Calculated properties

With DFT (PBEsol), we obtain for tetragonal As₂HfSn₂Zr (P4mm) a resistivity ρ at 300 K of 30.0 μΩ·cm.

With DFT (PBEsol), we obtain for tetragonal AgBaCd₂Ge (I4mm) a resistivity ρ at 300 K of 17.8 μΩ·cm.

Calculations on orthorhombic NbRu₇ (Cmm2) with DFT (PBEsol) yield a resistivity ρ at 300 K of 20.2 μΩ·cm.

Calculations on MnP-type NiSi (Pnma) (-2% uniaxial strain along [001]) with DFT (PBEsol) yield a resistivity ρ at 300 K of 8.3 μΩ·cm. Experimentally, unstrained NiSi (Pnma) has a resistivity of 10.5 μΩ cm (298 K).

Calculations on orthorhombic CuRu₂W (Pmmm) with DFT (PBEsol) yield a resistivity ρ at 300 K of 19.3 μΩ·cm.

With DFT (PBEsol), we obtain for YNb2Ge2 (I4/mmm) a resistivity ρ at 300 K of 12.3 μΩ·cm.

Calculations on tetragonal AgAuCu (I4mm) with r2SCAN meta-GGA yield a resistivity ρ at 300 K of 3.3 μΩ·cm.

Calculations on cubic MgPtScZn (F4̄3m) with DFT (PBEsol) yield a resistivity ρ at 300 K of 15.6 μΩ·cm.

Calculations on Pd2Cu3In (P-62m) with DFT (PBEsol) yield a resistivity ρ at 300 K of 5.3 μΩ·cm.

With r2SCAN meta-GGA, we obtain for cubic Cu₄HfIr (F4̄3m) a resistivity ρ at 300 K of 36.0 μΩ·cm.

With DFT (PBEsol), we obtain for orthorhombic BaGeSiZn₂ (Imm2) a resistivity ρ at 300 K of 35.8 μΩ·cm.

With DFT (PBEsol), we obtain for hexagonal C₂MoTa (P6₃/mmc) a resistivity ρ at 300 K of 29.8 μΩ·cm.

With r2SCAN meta-GGA, we obtain for hexagonal AlCTaTi (P6̄m2) a resistivity ρ at 300 K of 20.8 μΩ·cm.

With DFT (PBEsol), we obtain for tetragonal HfRh₆Zr (P4/mmm) a resistivity ρ at 300 K of 11.6 μΩ·cm.

With DFT (PBEsol), we obtain for trigonal Ca₂Zn₃ (P3̄m1) a resistivity ρ at 300 K of 17.0 μΩ·cm.

Calculations on hexagonal La₂Ni₃Si (P6̄m2) with DFT (PBEsol) yield a resistivity ρ at 300 K of 38.9 μΩ·cm.

Calculations on monoclinic Al₄MoTi₃ (C2/m) with r2SCAN meta-GGA yield a resistivity ρ at 300 K of 23.6 μΩ·cm.

With DFT (PBEsol), we obtain for ScPdAg (I4mm) a resistivity ρ at 300 K of 16.1 μΩ·cm.

Calculations on RhCu2Ga (P4/mmm) with r2SCAN meta-GGA yield a resistivity ρ at 300 K of 10.9 μΩ·cm.

With DFT (PBEsol), we obtain for monoclinic N₃Ti₂Zr₂ (C2/m) a resistivity ρ at 300 K of 21.9 μΩ·cm.

With DFT (PBEsol), we obtain for trigonal LaSb₂SrZn₂ (P3̄m1) a resistivity ρ at 300 K of 59.5 μΩ·cm.

Calculations on tetragonal LaMg₄Si₃ (P4/mmm) (at the lattice parameters of Mg₄LaGa₃) with DFT (PBEsol) yield a resistivity ρ at 300 K of 34.5 μΩ·cm.

Calculations on bcc Li with DFT (PBEsol) yield a resistivity ρ at 300 K of 11.1 μΩ·cm. Experimentally, Li (Im-3m) has a resistivity of 8.47 μΩ cm (273 K, printed as conductivity).

Calculations on Sr2AuAl7 (P-4m2) with DFT (PBEsol) yield a resistivity ρ at 300 K of 19.1 μΩ·cm.

With r2SCAN meta-GGA, we obtain for tetragonal CaNNi (P4₂/mmc) a resistivity ρ at 300 K of 4.0 μΩ·cm.

Calculations on tetragonal Ag₅CdSr (I4̄m2) with DFT (PBEsol) yield a resistivity ρ at 300 K of 10.5 μΩ·cm.

Calculations on orthorhombic Au₂MgTa (Pmmm) with DFT (PBEsol) yield a resistivity ρ at 300 K of 13.3 μΩ·cm.

Calculations on V3C2Si (P63/mmc) (on the lattice of Ti3C2Si) with DFT (PBEsol) yield a resistivity ρ at 300 K of 54.7 μΩ·cm.

Calculations on SrAu2Al3 (P6/mmm) with r2SCAN meta-GGA yield a resistivity ρ at 300 K of 12.3 μΩ·cm.

With r2SCAN meta-GGA, we obtain for orthorhombic GaLiTiZn (Pmmm) (at the lattice parameters of MgTiZnGa) a resistivity ρ at 300 K of 24.1 μΩ·cm.

With DFT (PBEsol), we obtain for orthorhombic AlNi₄Y (Cmmm) a resistivity ρ at 300 K of 12.7 μΩ·cm.

With r2SCAN meta-GGA, we obtain for TaTiMo2 (C2/m) a resistivity ρ at 300 K of 16.2 μΩ·cm.